{"compound": "BaCu2S3SeSi", "space_group": "No. 1", "method": "r²SCAN", "vibrational free energy F_vib at T = 50 K [meV per atom]": 36, "vibrational free energy F_vib at T = 100 K [meV per atom]": 31, "vibrational free energy F_vib at T = 200 K [meV per atom]": 10, "vibrational free energy F_vib at T = 298 K [meV per atom]": -21, "vibrational free energy F_vib at T = 600 K [meV per atom]": -157, "vibrational free energy F_vib at T = 1000 K [meV per atom]": -395}
{"compound": "AgMgPt2O6", "space_group": "Cmmm", "method": "r²SCAN", "vibrational free energy F_vib at T = 50 K [meV per atom]": 70, "vibrational free energy F_vib at T = 100 K [meV per atom]": 68, "vibrational free energy F_vib at T = 200 K [meV per atom]": 60, "vibrational free energy F_vib at T = 298 K [meV per atom]": 44, "vibrational free energy F_vib at T = 600 K [meV per atom]": -39, "vibrational free energy F_vib at T = 1000 K [meV per atom]": -204}
{"compound": "Sr2CuO3", "space_group": "Immm", "method": "r²SCAN", "vibrational free energy F_vib at T = 50 K [meV per atom]": 49, "vibrational free energy F_vib at T = 100 K [meV per atom]": 47, "vibrational free energy F_vib at T = 200 K [meV per atom]": 35, "vibrational free energy F_vib at T = 298 K [meV per atom]": 15, "vibrational free energy F_vib at T = 600 K [meV per atom]": -88, "vibrational free energy F_vib at T = 1000 K [meV per atom]": -283}
{"compound": "BaAuAs", "space_group": "P63/mmc", "method": "r²SCAN+rVV10", "vibrational free energy F_vib at T = 50 K [meV per atom]": 17, "vibrational free energy F_vib at T = 100 K [meV per atom]": 9, "vibrational free energy F_vib at T = 200 K [meV per atom]": -22, "vibrational free energy F_vib at T = 298 K [meV per atom]": -64, "vibrational free energy F_vib at T = 600 K [meV per atom]": -239, "vibrational free energy F_vib at T = 1000 K [meV per atom]": -531}
{"compound": "NY5", "space_group": "No. 166", "method": "r²SCAN", "vibrational free energy F_vib at T = 50 K [meV per atom]": 29, "vibrational free energy F_vib at T = 100 K [meV per atom]": 25, "vibrational free energy F_vib at T = 200 K [meV per atom]": 4, "vibrational free energy F_vib at T = 298 K [meV per atom]": -27, "vibrational free energy F_vib at T = 600 K [meV per atom]": -168, "vibrational free energy F_vib at T = 1000 K [meV per atom]": -413}
{"compound": "4H-zinc(II) selenide", "method": "r²SCAN", "vibrational free energy F_vib at T = 50 K [meV per atom]": 28, "vibrational free energy F_vib at T = 100 K [meV per atom]": 23, "vibrational free energy F_vib at T = 200 K [meV per atom]": 2, "vibrational free energy F_vib at T = 298 K [meV per atom]": -31, "vibrational free energy F_vib at T = 600 K [meV per atom]": -174, "vibrational free energy F_vib at T = 1000 K [meV per atom]": -423}
{"compound": "CsPrZnTe3", "space_group": "Cmcm", "method": "r²SCAN+rVV10", "vibrational free energy F_vib at T = 50 K [meV per atom]": 15, "vibrational free energy F_vib at T = 100 K [meV per atom]": 7, "vibrational free energy F_vib at T = 200 K [meV per atom]": -26, "vibrational free energy F_vib at T = 298 K [meV per atom]": -71, "vibrational free energy F_vib at T = 600 K [meV per atom]": -252, "vibrational free energy F_vib at T = 1000 K [meV per atom]": -553}
{"compound": "BaPt2S4", "space_group": "P21/m", "method": "r²SCAN", "vibrational free energy F_vib at T = 50 K [meV per atom]": 38, "vibrational free energy F_vib at T = 100 K [meV per atom]": 34, "vibrational free energy F_vib at T = 200 K [meV per atom]": 15, "vibrational free energy F_vib at T = 298 K [meV per atom]": -13, "vibrational free energy F_vib at T = 600 K [meV per atom]": -142, "vibrational free energy F_vib at T = 1000 K [meV per atom]": -372}
{"compound": "Al2H4O9Si2", "space_group": "No. 1", "method": "r²SCAN+rVV10", "vibrational free energy F_vib at T = 50 K [meV per atom]": 146, "vibrational free energy F_vib at T = 100 K [meV per atom]": 146, "vibrational free energy F_vib at T = 200 K [meV per atom]": 141, "vibrational free energy F_vib at T = 298 K [meV per atom]": 132, "vibrational free energy F_vib at T = 600 K [meV per atom]": 77, "vibrational free energy F_vib at T = 1000 K [meV per atom]": -43}
{"compound": "Ba2MgGe2O7", "space_group": "P-421m", "method": "r²SCAN", "vibrational free energy F_vib at T = 50 K [meV per atom]": 64, "vibrational free energy F_vib at T = 100 K [meV per atom]": 62, "vibrational free energy F_vib at T = 200 K [meV per atom]": 50, "vibrational free energy F_vib at T = 298 K [meV per atom]": 30, "vibrational free energy F_vib at T = 600 K [meV per atom]": -66, "vibrational free energy F_vib at T = 1000 K [meV per atom]": -250}
{"compound": "BeLiN", "space_group": "No. 14", "method": "r²SCAN", "vibrational free energy F_vib at T = 50 K [meV per atom]": 102, "vibrational free energy F_vib at T = 100 K [meV per atom]": 102, "vibrational free energy F_vib at T = 200 K [meV per atom]": 99, "vibrational free energy F_vib at T = 298 K [meV per atom]": 91, "vibrational free energy F_vib at T = 600 K [meV per atom]": 39, "vibrational free energy F_vib at T = 1000 K [meV per atom]": -81}
{"compound": "GaHo3S6", "space_group": "No. 36", "method": "r²SCAN", "vibrational free energy F_vib at T = 50 K [meV per atom]": 36, "vibrational free energy F_vib at T = 100 K [meV per atom]": 33, "vibrational free energy F_vib at T = 200 K [meV per atom]": 16, "vibrational free energy F_vib at T = 298 K [meV per atom]": -12, "vibrational free energy F_vib at T = 600 K [meV per atom]": -137, "vibrational free energy F_vib at T = 1000 K [meV per atom]": -363}